Simulation summary

Within r2SCAN meta-GGA, Mo substituting for Si at the Si core of an intrinsic (vacancy-type) Frank partial in SiC (No. 186) (polytype 4H, Burgers vector b = 1/4[0001], line sense ⟨11-20⟩, fault lying in (0001), best core structure located, defects 12.3 Å apart along the core) (remark: this method missed its lab check in Si) is found to have a binding energy to the dislocation (positive if they attract, Fermi level 0.57 eV above the valence band) of 1.51 eV and a binding energy to the dislocation (positive if they attract, Fermi level 1.74 eV above the valence band) of 1.42 eV.